First-principles data

Crystal & System & Method & Remark & O K-edge absorption onset at a cross section of 0.25 Mb [eV] & Spectral centroid E_c of the oxygen K-edge absorption in the range 528 to 548 eV [eV] & O K-edge absorption peak energy (single peak) [eV] \\
\hline
a-In-Ga-O (cation ratio In:Ga = 1:1) & O atom (neighbours Ga at 1.90 Å (which has 4 O), Ga at 1.93 Å (4 O), Ga at 1.98 Å (5 O); 2.38 Å from the defect) at an O vacancy (charge 0; the missing O was bonded to 3 Ga; nearest metals Ga at 1.5 Å, Ga at 1.6 Å, Ga at 2.4 Å, In at 3.4 Å and Ga at 3.4 Å), broadened by 1 eV, energy scale aligned to the experimental peak of ZnO & r2SCAN with a full core hole & such values missed their lab check; a learned potential made the glass & 532.58 & 538.41 & 535.7 \\